reaction Ru(CH2CHCHCH2)(PhEt)* → Ru(PhEt)* + CH2CHCHCH2* on Ru(0001) precovered with 0.6 PhEt per nm², 1.59 nm² cell, PhEt: ethylbenzene; harmonic transition-state theory on r2SCAN+rVV10//rev-vdW-DF2 (remark: the same calculation in rev-vdW-DF2 missed its lab check on clean surfaces' barriers; a bond is so stretched that an adsorbate may be little more than its pieces; the barrier may be far too high, as the path may not begin at the reactant's lowest pose; DFT didn't follow the whole path; may be too fast, as any rise to the separated fragments isn't counted); log10 of the forward rate constant in s⁻¹ (200 °C): 5.4; log10 of the forward rate constant in s⁻¹ (300 °C): 6.7; log10 of the forward rate constant in s⁻¹ (400 °C): 7.7
splitting of Al(CH2CHCH2)* into Al* and CH2CHCH2* on the Al-terminated (10-11) facet of Ni2Al3; harmonic transition-state theory on optB88-vdW//rev-vdW-DF2 (remark: the same calculation in rev-vdW-DF2 missed its lab check on barriers); log10 of the forward rate constant in s⁻¹ (200 °C): 6.2; log10 of the forward rate constant in s⁻¹ (300 °C): 7.3; log10 of the forward rate constant in s⁻¹ (400 °C): 8.0; log10 of the backward rate constant in s⁻¹ (300 °C, per site at unit coverages): 1.5
step N2H4* + F* → NH2NH* + HF* on Rh(111) with a preadsorbed F coverage of 9.9 nm⁻², 1.01 nm² cell; harmonic transition-state theory on rev-vdW-DF2 (remark: this method missed its lab check on clean surfaces' barriers); log10 of the forward rate constant in s⁻¹ (200 °C, per site at unit coverages): 7.2; log10 of the forward rate constant in s⁻¹ (300 °C, per site at unit coverages): 8.2; log10 of the forward rate constant in s⁻¹ (400 °C, per site at unit coverages): 8.9
reaction of adsorbed ZrCl4 with adsorbed AlCl2 to adsorbed AlCl3 and adsorbed ZrCl3 on Al-terminated D0₂₃-ZrAl3(110); harmonic transition-state theory on rev-vdW-DF2 (remark: this method missed its lab check on barriers; close to its periodic image, so may depend on the cell's size); log10 of the forward rate constant in s⁻¹ (200 °C, per site at unit coverages): 6.4; log10 of the forward rate constant in s⁻¹ (300 °C, per site at unit coverages): 7.4; log10 of the forward rate constant in s⁻¹ (400 °C, per site at unit coverages): 8.2; log10 of the backward rate constant in s⁻¹ (300 °C, per site at unit coverages): 11.4
SiH3N(CH3)2* → SiH2N(CH3)2* + H* on the Ni-terminated δ-Ni2Si(100) surface (b < a < c setting) with 13.4 Si/nm² preadsorbed, 1.05 nm² cell; harmonic transition-state theory on rev-vdW-DF2 (remark: this method missed its lab check on clean surfaces' barriers; the surface itself rearranges; may be too fast, as any rise to the separated fragments isn't counted); log10 of the forward rate constant in s⁻¹ (200 °C): 7.7; log10 of the forward rate constant in s⁻¹ (300 °C): 8.5; log10 of the forward rate constant in s⁻¹ (400 °C): 9.1; log10 of the reaction probability per collision from the gas (300 °C): -1.6
reaction Ir(CH2CHCHCH2)(Cp)* → Ir(CH2CHCCH2)(Cp)* + H* on Ir(211); harmonic transition-state theory on optB88-vdW//rev-vdW-DF2 (remark: the same calculation in rev-vdW-DF2 missed its lab check on barriers; the barrier may be too low, as DFT didn't follow the whole path; DFT didn't follow the whole path); log10 of the forward rate constant in s⁻¹ (200 °C): 12.1; log10 of the forward rate constant in s⁻¹ (300 °C): 12.4; log10 of the forward rate constant in s⁻¹ (400 °C): 12.6; log10 of the backward rate constant in s⁻¹ (300 °C, per site at unit coverages): 1.0
reaction AlH(CH3)2* → Al(CH3)2* + H* on Al-terminated γ-TiAl(110) precovered with 8.8 Cl per nm², 1.37 nm² cell; harmonic transition-state theory on rev-vdW-DF2 (remark: this method missed its lab check on clean surfaces' barriers; the surface itself rearranges; the layer rearranges into a lower form than its reference; it may split as it lands; the layer has a lower arrangement that the search missed; counts from the reactant's rearranged layer; the top may be too high, as its layer is in a higher form than the reactant's; the search may have missed a lower arrangement of the layer; may include a further rebuilding of the surface; the layer is metastable); log10 of the forward rate constant in s⁻¹ (200 °C): 6.5; log10 of the forward rate constant in s⁻¹ (300 °C): 7.6; log10 of the forward rate constant in s⁻¹ (400 °C): 8.4
step CH3OH* + Cl* → CH3O* + HCl* on Mo(110) with a preadsorbed Cl coverage of 5.3 nm⁻², 1.12 nm² cell; harmonic transition-state theory on optB88-vdW//rev-vdW-DF2 (remark: the same calculation in rev-vdW-DF2 missed its lab check on clean surfaces' barriers; the layer rearranges into a higher form than its reference, and a lower one may exist); log10 of the forward rate constant in s⁻¹ (200 °C, per site at unit coverages): 5.1; log10 of the forward rate constant in s⁻¹ (300 °C, per site at unit coverages): 6.6; log10 of the forward rate constant in s⁻¹ (400 °C, per site at unit coverages): 7.6
SiIN(CH3)2(ads) → SiN(CH3)2(ads) + I(ads) on Si-terminated Mo5Si3(110); harmonic transition-state theory on r2SCAN+rVV10//rev-vdW-DF2 (remark: the same calculation in rev-vdW-DF2 missed its lab check on barriers); log10 of the forward rate constant in s⁻¹ (200 °C): 10.7; log10 of the forward rate constant in s⁻¹ (300 °C): 11.1; log10 of the forward rate constant in s⁻¹ (400 °C): 11.4; log10 of the backward rate constant in s⁻¹ (300 °C, per site at unit coverages): 3.2
Ta(CH3O)4(NH)* + CH3OH* formation from Ta(CH3OH)(CH3O)4(NH)* on the (10-11) plane of ε-TaN with a terminating N layer; harmonic transition-state theory on RPBE//rev-vdW-DF2 (remark: an earlier saddle may be higher; no saddle was found on the path); log10 of the forward rate constant in s⁻¹ (200 °C): 11.0; log10 of the forward rate constant in s⁻¹ (300 °C): 11.4; log10 of the forward rate constant in s⁻¹ (400 °C): 11.7; log10 of the backward rate constant in s⁻¹ (300 °C, per site at unit coverages): -1.1
reaction Ru(CO)4* → Ru(CO)3* + CO* on Ru/Si-terminated CsCl-type RuSi(110) precovered with 4.1 I per nm², 0.97 nm² cell; harmonic transition-state theory on optB88-vdW//rev-vdW-DF2 (remark: the same calculation in rev-vdW-DF2 missed its lab check on clean surfaces' barriers; the saddle has no imaginary mode on a rigid slab; the saddle is mainly another motion than the bond's breaking; may be too fast, as any rise to the separated fragments isn't counted); log10 of the forward rate constant in s⁻¹ (200 °C): 7.5; log10 of the forward rate constant in s⁻¹ (300 °C): 8.4; log10 of the forward rate constant in s⁻¹ (400 °C): 9.0; log10 of the reaction probability per collision from the gas (300 °C, if the layer doesn't block it): 0.0
the reaction WO2Cl2* → WOCl2* + O* on Si-terminated tetragonal WSi2(112) precovered with 12.1 O per nm², 1.24 nm² cell; harmonic transition-state theory on RPBE//rev-vdW-DF2 (remark: the surface itself rearranges; the layer rearranges into a higher form than its reference, and a lower one may exist; an adsorbed state may be short-lived; it may split as it lands; the barrier may be far too high, as the path may not begin at the reactant's lowest pose; may include a further rebuilding of the surface; only an estimate, as no saddle converged; may be too fast, as any rise to the separated fragments isn't counted; the reactant is unbound in this method, so this means little); log10 of the forward rate constant in s⁻¹ (200 °C): 8.0; log10 of the forward rate constant in s⁻¹ (300 °C): 8.8; log10 of the forward rate constant in s⁻¹ (400 °C): 9.4
bond scission of adsorbed CH2CHC that gives CHCHC* and H* on platinum (111); harmonic transition-state theory on rev-vdW-DF2 (remark: this method missed its lab check on barriers); log10 of the forward rate constant in s⁻¹ (200 °C): 3.1; log10 of the forward rate constant in s⁻¹ (300 °C): 4.9; log10 of the forward rate constant in s⁻¹ (400 °C): 6.2; log10 of the backward rate constant in s⁻¹ (300 °C, per site at unit coverages): 6.7
AlHI(ads) → AlI(ads) + H(ads) on Al-terminated NiAl(100); harmonic transition-state theory on r2SCAN+rVV10//rev-vdW-DF2 (remark: the same calculation in rev-vdW-DF2 missed its lab check on barriers); log10 of the forward rate constant in s⁻¹ (200 °C): 8.7; log10 of the forward rate constant in s⁻¹ (300 °C): 9.5; log10 of the forward rate constant in s⁻¹ (400 °C): 10.1; log10 of the backward rate constant in s⁻¹ (300 °C, per site at unit coverages): 7.0
reaction Al(CH3)2Cl* → Al(CH3)Cl* + CH3* on Al/Rh-terminated RhAl(110) precovered with 11.9 F per nm², 1.01 nm² cell; harmonic transition-state theory on rev-vdW-DF2 (remark: this method missed its lab check on clean surfaces' barriers; the surface itself rearranges; the layer rearranges into a higher form than its reference, and a lower one may exist; an adsorbed state may be short-lived; it may split as it lands; the layer has a lower arrangement that the search missed; the saddle has no imaginary mode on a rigid slab; may include a further rebuilding of the surface; may be too fast, as any rise to the separated fragments isn't counted); log10 of the forward rate constant in s⁻¹ (200 °C): 12.2; log10 of the forward rate constant in s⁻¹ (300 °C): 12.2; log10 of the forward rate constant in s⁻¹ (400 °C): 12.2
SiH3N(CH3)2* dissociating to SiH2N(CH3)2* + H* on Ni/Si-terminated NiSi(111) at 0.6 iPr-dad/nm², 1.54 nm² cell, iPr-dad: 1,4-diisopropyl-1,4-diazabutadiene; harmonic transition-state theory on rev-vdW-DF2 (remark: this method missed its lab check on clean surfaces' barriers; an adsorbed state may be short-lived; may be too fast, as any rise to the separated fragments isn't counted); log10 of the forward rate constant in s⁻¹ (200 °C): 12.7; log10 of the forward rate constant in s⁻¹ (300 °C): 12.8; log10 of the forward rate constant in s⁻¹ (400 °C): 12.8
Al(CH3)2Cl* → Al(CH3)Cl* + CH3* on Al/RuAl(100) (Al-terminated substrate, 14.9 added Al/nm²), 1.07 nm² cell; harmonic transition-state theory on r2SCAN+rVV10//rev-vdW-DF2 (remark: the same calculation in rev-vdW-DF2 missed its lab check on clean surfaces' barriers; the barrier may be too high, as the path starts above the reactants' lowest state; the layer is metastable; no saddle was found on the path; may be too fast, as any rise to the separated fragments isn't counted); log10 of the forward rate constant in s⁻¹ (200 °C): 10.1; log10 of the forward rate constant in s⁻¹ (300 °C): 10.6; log10 of the forward rate constant in s⁻¹ (400 °C): 11.1; log10 of the reaction probability per collision from the gas (300 °C): 0.0
surface step Al(C2H5)3(ads) → Al(C2H5)2(ads) + C2H5(ads) on Al/Ir-terminated IrAl(110) with a preadsorbed CH2CHCH2 coverage of 2.9 nm⁻², 1.02 nm² cell; harmonic transition-state theory on rev-vdW-DF2 (remark: this method missed its lab check on clean surfaces' barriers; an adsorbed state may be short-lived; it may split as it lands; the barrier may be too high, as the path starts above the reactants' lowest state; the layer rearranges into a higher form than its reference, and a lower one may exist; no saddle was found on the path; may be too fast, as any rise to the separated fragments isn't counted); log10 of the forward rate constant in s⁻¹ (200 °C): 0.7; log10 of the forward rate constant in s⁻¹ (300 °C): 2.7; log10 of the forward rate constant in s⁻¹ (400 °C): 4.2
adsorbed MoF5 reacting with adsorbed Si to give adsorbed MoF4 plus adsorbed SiF on the Si-terminated (112) surface of tetragonal MoSi2 precovered with 16.9 Si per nm², 1.24 nm² cell; harmonic transition-state theory on optB88-vdW//rev-vdW-DF2 (remark: the same calculation in rev-vdW-DF2 missed its lab check on clean surfaces' barriers; the surface itself rearranges; the layer rearranges into a lower form than its reference; an adsorbed state may be short-lived; a ligand has nearly left the adsorbed molecule; the layer has a lower arrangement that the search missed; may be too fast, as any rise to the separated fragments isn't counted); log10 of the forward rate constant in s⁻¹ (200 °C, per site at unit coverages): 6.1; log10 of the forward rate constant in s⁻¹ (300 °C, per site at unit coverages): 7.2; log10 of the forward rate constant in s⁻¹ (400 °C, per site at unit coverages): 8.0
the reaction C2H6* → C2H5* + H* on Sc/Si-terminated ScSi(010) (axes c < a < b); harmonic transition-state theory on RPBE//rev-vdW-DF2; log10 of the forward rate constant in s⁻¹ (200 °C): -1.3; log10 of the forward rate constant in s⁻¹ (300 °C): 0.9; log10 of the forward rate constant in s⁻¹ (400 °C): 2.5; log10 of the backward rate constant in s⁻¹ (300 °C, per site at unit coverages): 2.5; log10 of the reaction probability per collision from the gas (300 °C): -14.5
the reaction Hf(N(CH3)2)2Cp(NH)* → Hf(HN(CH3)2)(N(CH3)2)CpN* on Hf/N-terminated HfN(100); harmonic transition-state theory on RPBE//rev-vdW-DF2 (remark: the barrier may be far too high, as the path may not begin at the reactant's lowest pose; further bonds break past the saddle); log10 of the forward rate constant in s⁻¹ (200 °C): -5.5; log10 of the forward rate constant in s⁻¹ (300 °C): -2.1; log10 of the forward rate constant in s⁻¹ (400 °C): 0.3; log10 of the backward rate constant in s⁻¹ (300 °C): 5.3
reaction cyclo[CH2CH2CH2CHCH2CH2CHCH]* → cod* + H* on Al/Cu-terminated θ-CuAl2(101), cod: 1,5-cyclooctadiene; harmonic transition-state theory on optB88-vdW//rev-vdW-DF2 (remark: the same calculation in rev-vdW-DF2 missed its lab check on barriers; the barrier may be too low, as DFT didn't follow the whole path); log10 of the forward rate constant in s⁻¹ (200 °C): 0.0; log10 of the forward rate constant in s⁻¹ (300 °C): 2.3; log10 of the forward rate constant in s⁻¹ (400 °C): 3.9; log10 of the backward rate constant in s⁻¹ (300 °C, per site at unit coverages): 5.4
reaction CuH* + H* → Cu* + H2* on Al/Cu-terminated η2-CuAl(001) (axes b < c < a); harmonic transition-state theory on RPBE//rev-vdW-DF2 (remark: the saddle is only one stage's, and another may be higher; a lower minimum lies just before the saddle; DFT didn't follow the whole path); log10 of the forward rate constant in s⁻¹ (200 °C, per site at unit coverages): 4.0; log10 of the forward rate constant in s⁻¹ (300 °C, per site at unit coverages): 5.6; log10 of the forward rate constant in s⁻¹ (400 °C, per site at unit coverages): 6.8
the reaction Si2Cl6* → 2 SiCl3* on Si-terminated Mo3Si(110) precovered with 3.0 PF3 per nm², 1.35 nm² cell; harmonic transition-state theory on rev-vdW-DF2 (remark: this method missed its lab check on clean surfaces' barriers; the layer rearranges into a higher form than its reference, and a lower one may exist; only an estimate, as no saddle converged; may be too fast, as any rise to the separated fragments isn't counted); log10 of the forward rate constant in s⁻¹ (200 °C): 6.2; log10 of the forward rate constant in s⁻¹ (300 °C): 7.3; log10 of the forward rate constant in s⁻¹ (400 °C): 8.1